Calculated properties

Pu3AcK4O12 in C2/m
functional: r2SCAN+U
formation enthalpy: -2.70 eV/atom

Rb2KSbSe4 in I-42m
functional: r2SCAN+rVV10
formation enthalpy: -1.02 eV/atom

Ta3Ru2 in P4/mmm
functional: r²SCAN
formation enthalpy: -0.32 eV/atom

AlTe in C2/m
functional: r2SCAN+rVV10
formation enthalpy: -0.44 eV/atom

GaCo4Se8 in F-43m
functional: r²SCAN
formation enthalpy: -0.38 eV/atom

Au6CuMg5 in Immm
functional: r²SCAN
formation enthalpy: -0.52 eV/atom

LuNiOsSi2 in I-4m2
functional: r²SCAN
formation enthalpy: -0.79 eV/atom

ordered Hf0.5Ti0.5Ga in P4/mmm
functional: r²SCAN
formation enthalpy: -0.48 eV/atom